Computed values

At the r2SCAN level, an O atom (bonded to 3 Ga; 2.42 Å from the defect) at an O vacancy holding one H (charge -1; as H on metal; the missing O was bonded to 1 In, 2 Ga and 1 Zn; nearest metals Ga at 2.0 Å, Zn at 2.0 Å, Ga at 2.2 Å, In at 2.4 Å and Zn at 3.3 Å) in amorphous InGaZnO4 (remark: such values missed their lab check; a learned potential made the glass; it may ionize in a larger cell; metals trap two of the electrons, and in HSE06 such forms are almost never as stable as charge +1) shows a ¹⁷O C_Q of 5.13 MHz and an EFG tensor asymmetry of 0.42.